Calculated properties

| formula | symmetry | case | method | remark | result |
|---|---|---|---|---|---|
| La2Pd2Au3 | C2/m | (001) surface, 20.1 Å film | HSEsol | - | work function 4.37 eV |
| InSbTe3 | Pnma | isolated sheet, 2 ML | rVV10 | - | electron affinity 4.65 eV |
| Cd4S2SeTe | Amm2 | - | DFT (PBEsol) | - | volume 27.9 Å³/atom |
| CoH6K2Mg | P-3 | Vac_H^0 center, 30-atom host supercell | DFT-LDA | - | density of states within about 0.4 eV of the Fermi level 0.203 states/eV per atom |
| Y4CoPd | C2/c | (001) surface, 5.1 Å film | DFT (PBEsol) | - | density of states within about 0.2 eV of the Fermi level 0.923 states/eV per atom |
| HfS4Sn | C2/c | - | PET-OMAD-S+D3(BJ) (machine-learned potential) | - | volume 20.9 Å³/atom |
| Ca2Pd2Si | Fdd2 | Hf_Ca center, on 1 of 12 sublattice sites | DFT (PBEsol) | - | substitution energy 1.31 eV |
| MgMoPd6 | P4/mmm | Vac_Pd^0 center (next to 2 Mg, 2 Mo and 8 Pd), 32-atom host supercell | DFT (r2SCAN) | - | density of states within about 0.4 eV of the Fermi level 0.565 states/eV per atom |
| Pd5Ti3 | P4/mmm | In_Ti center (next to 9 Pd and 5 Ti), 8.33% In doping | hybrid DFT (HSE06) | - | density of states within about 0.4 eV of the Fermi level 0.435 states/eV per atom |
| AlRh8 | I4/mmm | - | DFT (PBEsol) | - | elastic constant C33 404.0 GPa; elastic constant C44 161.7 GPa; Poisson's ratio (Hill average) 0.295; longitudinal speed of sound in a polycrystal 6.172 km/s; transverse speed of sound in a polycrystal 3.330 km/s; elastic Debye temperature 464.3 K |
| Al2Ca4N | - | thin film exposing the (110) face, approximately 8 Å thick, indexed in the ordered unit cell, with Ba on the outermost Ca sites | MGGAC | - | density of states within about 0.2 eV of the Fermi level 0.350 states/eV per atom |
| Be2SeTe | I-42d | - | WC | - | hole mass (harmonic mean over directions) 0.401 m_e |
| Pd2SbSr(010) surface | Pnma | 10.6 Å thick layer | PET-MAD-S 1.6 (machine-learned potential) | - | surface energy 1.07 J/m2 |
| GeSi3 | Pmmn | (100) surface, 7.8 Å film, hydrogen-capped | hybrid DFT (HSE06) | - | distance between the film's outermost nuclei other than H 5.821 Å; shortest distance between two atoms other than H 2.341 Å |
| Ir2MgSn2(11-20) surface | P-3m1 | 8.9 Å thick layer | hybrid DFT (HSE06) | - | density of states within about 0.2 eV of the Fermi level 0.380 states/eV per atom |
| copper(II) tantalate | P-1 | - | WC | - | largest spin moment on one atom 0.000 μB |
| YbBr2 | Pnnm | (001) surface, 10.6 Å film | SCAN+rVV10 | 4f levels left out | electron affinity 1.99 eV |
| Mo2Te8TiW | P1 | Vac_Te^0 center (site 2 of 8), 24-atom supercell, elemental reference states | r2SCAN+rVV10 | - | defect formation energy 1.65 eV |
| Ag2Au5Pd2 | - | thin film exposing the (001) face, approximately 8 Å thick, indexed in the ordered unit cell, with Cu on the outermost Au sites | optPBE-vdW | doubtful | density of states within about 0.2 eV of the Fermi level 0.269 states/eV per atom |
| Ni3Cu | R-3m | (11-20) surface, 7.4 Å film | DFT (r2SCAN) | - | net moment 0.50 μB/atom |
| AlC2N2Nb3 | P3m1 | Vac_N^0 center (next to 3 Al and 1 Nb), 32-atom supercell, elemental reference states | DFT (PBEsol) | - | defect formation energy 3.75 eV |
| cerium orthoniobate | C2/c | In_Nb center, on 1 of 4 sublattice sites | DFT (PBEsol) | - | density of states within about 0.4 eV of the Fermi level 1.435 states/eV per atom; spin polarisation near the Fermi level 56.26 %; net spin moment of the cell 2 μB; largest spin moment on one atom 0.511 μB |
| CuMgP | P6_3mc | - | DFT (PBEsol) | - | mean electron mass 0.34 m_e |
| Hf2S3Se | P2_1/m | isolated sheet, thickness 1 layer | HSE06+D3 | - | computed smallest direct gap 1.772 eV |